Calculations on lead on the tantalum site (7-fold site) in Ta$_3$B$_4$ (No. 71) (substitution level 1/15) with r2SCAN yield a density of states within about 0.4 eV of the Fermi energy of 0.268 states/eV per atom. With r2SCAN, we obtain for a neutral V vacancy in Zr2Ti2VC5 (R-3m) (40-atom cell) a density of states within about 0.4 eV of the Fermi energy of 0.261 states/eV per atom. Calculations on Ag$_3$Br$_2$Cl$_2$ (No. 2) with GFN1-xTB (tight binding) yield a density of states within about 0.4 eV of the Fermi energy of 0.377 states/eV per atom. With WC, we obtain for Cu$_4$Ge (No. 125) a density of states within about 0.4 eV of the Fermi energy of 0.271 states/eV per atom. Calculations on a neutral platinum antisite on the iron site (site 3 of 3) in Fe$_{14}$CoPt (No. 221) (32 atoms per supercell) with r2SCAN yield a density of states within about 0.4 eV of the Fermi energy of 0.487 states/eV per atom, a spin polarization near the Fermi level of -45.88 %, a total spin magnetic moment of the cell of 78.56 μB and a largest atomic spin magnetic moment of 2.944 μB. With PBEsol, we obtain for cobalt on the rhodium site in La$_2$Rh$_3$Ni (No. 166) (substitution level 1/12) a density of states within about 0.4 eV of the Fermi energy of 0.698 states/eV per atom. With PBEsol, we obtain for Ge$_2$SiC (No. 160) a density of states within about 0.4 eV of the Fermi energy of 0.169 states/eV per atom. With WC, we obtain for zinc on the indium site in La$_3$RhAg$_2$In$_3$ (No. 157) (substitution level 1/9) a density of states within about 0.4 eV of the Fermi energy of 0.892 states/eV per atom. Calculations on a neutral Mn vacancy (next to 4 As and 4 Mn) in Mn2FeAs (F-43m) (32-atom cell) with mBEEF (remark: doubtful: the cells may be in different spin or electronic states, so their differences needn't come from the stated change) yield a density of states within about 0.4 eV of the Fermi energy of 0.799 states/eV per atom, a spin polarization near the Fermi level of -11.09 %, a total spin magnetic moment of the cell of 45.26 μB and a largest atomic spin magnetic moment of 2.806 μB. Calculations on boron on the carbon site in AlNbCN (No. 156) (substitution level 1/9) with r²SCAN+D3(BJ)-ATM yield a density of states within about 0.4 eV of the Fermi energy of 0.356 states/eV per atom. Calculations on L12 TaIr3 (Pm-3m) with HISS yield a density of states within about 0.4 eV of the Fermi energy of 0.193 states/eV per atom. Calculations on a neutral yttrium antisite on the aluminum site (14-fold site) in LaY$_4$Al$_5$ (No. 123) (40 atoms per supercell) with HSE06 yield a density of states within about 0.4 eV of the Fermi energy of 0.461 states/eV per atom. With HISS, we obtain for ordered Ba$_{0.125}$Ca$_{0.875}$Pb$_2$ (No. 6) a density of states within about 0.4 eV of the Fermi energy of 0.324 states/eV per atom. With HSE06, we obtain for a neutral hafnium vacancy defect (site 2 of 3) in Hf$_3$Zr$_2$CN$_4$ (No. 160) (30 atoms per supercell) a density of states within about 0.4 eV of the Fermi energy of 0.200 states/eV per atom. With r²SCAN+SOC, we obtain for a neutral Al-on-Ti antisite (site 2 of 2) in Ti4GaAlN2 (P-6m2) (32-atom cell) a density of states within about 0.4 eV of the Fermi energy of 0.404 states/eV per atom. Calculations on Sr$_2$N$_2$I (No. 2) with HSE06 yield a density of states within about 0.4 eV of the Fermi energy of 0.227 states/eV per atom. Calculations on Ti$_6$SnGePt (No. 174) with r2SCAN yield a density of states within about 0.4 eV of the Fermi energy of 0.943 states/eV per atom and an alloy formation enthalpy from the P$\bar{6}$2m parent compounds Ti$_6$Ge$_2$Pt and Ti$_6$Sn$_2$Pt of -6.373 meV atom⁻¹. Calculations on UTcC$_2$ (No. 62) with optPBE-vdW yield a density of states within about 0.4 eV of the Fermi energy of 1.277 states/eV per atom. Calculations on manganese on the germanium site in Hf$_3$Ge$_2$ (No. 127) (substitution level 1/12) with PBEsol yield a density of states within about 0.4 eV of the Fermi energy of 0.692 states/eV per atom, a spin polarization near the Fermi level of 1.58 % and a largest atomic spin magnetic moment of 1.263 μB. With optPBE-vdW, we obtain for B substituting for N in CaCo2Si2N (I4/mmm) (1 in 5) a density of states within about 0.4 eV of the Fermi energy of 0.433 states/eV per atom. Calculations on a neutral iridium vacancy defect in Zr$_3$Ir$_2$RhAl$_3$ (No. 157) (27 atoms per supercell) with TM yield a density of states within about 0.4 eV of the Fermi energy of 0.615 states/eV per atom. With r²SCAN-L, we obtain for MgLaSn$_6$ (No. 123) a density of states within about 0.4 eV of the Fermi energy of 0.446 states/eV per atom. Calculations on a neutral Sc-on-Cr antisite in ScWCr4 (F-43m) (24-atom cell) with LDA yield a density of states within about 0.4 eV of the Fermi energy of 0.687 states/eV per atom. With SG4, we obtain for gold on the platinum site in SrPtGa$_3$ (No. 107) (substitution level 1/5) a density of states within about 0.4 eV of the Fermi energy of 0.419 states/eV per atom.